{"compound": "trigonal Bi2SbSe3", "space_group": "P3m1", "system": "+1% biaxial strain parallel to (0001)", "method": "PBE+D3(BJ)", "energy relative to the unstrained structure [meV atom⁻¹]": 1.392, "mean in-plane normal stress in the tension-positive convention [GPa]": 0.787}
{"compound": "monoclinic In2GaAlO6", "space_group": "Cm", "system": "+1.6% uniaxial strain parallel to [010]", "method": "GGA-PBE", "energy relative to the unstrained structure [meV atom⁻¹]": 1.551, "longitudinal stress in uniaxial tension (+) or compression (−) [GPa]": 2.700}
{"compound": "gamma-Ge3N4", "space_group": "Fd-3m", "system": "+0.75% biaxial strain in the (001) plane", "method": "r²SCAN", "energy relative to the unstrained structure [meV atom⁻¹]": 1.468, "mean in-plane normal stress in the tension-positive convention [GPa]": 3.134}
{"compound": "hexagonal HfWN2", "space_group": "P-6m2", "system": "+1.5% uniaxial strain parallel to [1-100]", "method": "PET-OMat-S (machine-learned potential)", "energy relative to the unstrained structure [meV atom⁻¹]": 1.734, "longitudinal stress in uniaxial tension (+) or compression (−) [GPa]": 3.429}
{"compound": "AsI3", "system": "sheet, +1% biaxial strain in its plane", "method": "PET-OMat-S (machine-learned potential)", "energy relative to the unstrained structure [meV atom⁻¹]": 0.799, "average in-plane stress σ2D (+ tensile, − compressive) [N/m]": 0.216}
{"compound": "rhombohedral Co4NiSi10", "space_group": "R-3m", "system": "+2% biaxial strain parallel to (0001)", "method": "SevenNet-0 (machine-learned potential)", "energy relative to the unstrained structure [meV atom⁻¹]": 5.285, "mean in-plane normal stress in the tension-positive convention [GPa]": 3.487}
{"compound": "α-NaS", "space_group": "P-62m", "system": "+1% uniaxial strain parallel to [11-20]", "method": "PET-MAD-S 1.6 (machine-learned potential)", "energy relative to the unstrained structure [meV atom⁻¹]": 0.311, "longitudinal stress in uniaxial tension (+) or compression (−) [GPa]": 0.452}
{"compound": "MgZn5O6", "space_group": "Cm", "system": "-2.4% biaxial strain in the (001) plane", "method": "SevenNet-0 (machine-learned potential)", "energy relative to the unstrained structure [meV atom⁻¹]": 9.670, "mean in-plane normal stress in the tension-positive convention [GPa]": -5.316}